DFT results

PBEsol gives Ni₂AuZn in I4/mmm, No. 139 (under biaxial strain of -2.25% in the (001) plane, other dimensions fixed) a ⟨vF⟩ of 3.118 10⁵ m/s, a total energy per atom referenced to zero strain of 16.83 meV atom⁻¹ and an average of the two in-plane principal stresses (tension taken as positive) of -9.674 GPa.
PBEsol predicts that Ba₂Cr₄As₄N in Pmmm, No. 47 (ferromagnetic (100) sheets with alternating magnetization) has a net magnetic moment μ of 0.1 μ_B/atom.
PBEsol predicts that Ti₆CrOsRu₄ in Immm, No. 71 has a crystallographic density Dx of 9.210 g/cm3, an average nearest-neighbor distance of 2.617 angstrom, a cell parameter a of 4.302 angstrom, a cell parameter along the b axis of 6.068 angstrom, a c lattice constant of 12.90 angstrom and a mean bond length between the Ti site and its 14 nearest neighbours of 2.806 angstrom.
PET-OMat-S (machine-learned potential) predicts that Zr₅IrIn₄ in P4/mmm, No. 123 has a bulk elastic modulus of 101 GPa.
MS1 predicts that RbPrSe2 in R-3m (remark: doubtful: the run may have ended in a false, metastable or unconverged electronic or spin state) has an electronic DOS in a window of about ±0.2 eV centered on the Fermi energy of 0.751 states/eV per atom, a ⟨vF⟩ of 0.420 10⁵ m/s and a max. atomic spin moment ms of 1.927 μB.
PBEsol+DMFT gives CoNiAgCu in Pmm2, No. 25 ([001] axis strained uniaxially by +0.5%) a largest paramagnetic-state d-shell local moment at long times of 1.377 μB, a largest instantaneous d-shell moment m_inst of 1.758 μB and a quasiparticle mass enhancement 1/Z of 4.186.
MACE-MPA-0+D3(BJ) (machine-learned potential) predicts that Ca₃Mg₂Au₂P₄ in P-3m1, No. 164 has a VRH shear modulus G of 40.17 GPa, a polycrystalline Young's modulus (Hill) of 103.7 GPa, an elastic stiffness coefficient c11 of 152.9 GPa, an elastic stiffness coefficient c12 of 76.80 GPa, an elastic stiffness coefficient c13 of 48.02 GPa and an elastic stiffness coefficient c33 of 109.3 GPa.
r2SCAN gives In₅GaN₅As in Cm, No. 8 (+1% isotropic strain within the (001) plane) a cell parameter a of 13.61 angstrom, a cell parameter along the b axis of 3.614 angstrom, a c lattice constant of 8.480 angstrom, a crystallographic density Dx of 6.524 g/cm3, an average nearest-neighbor distance of 2.164 angstrom and a minimum first-shell distance around Ga of 2.024 angstrom.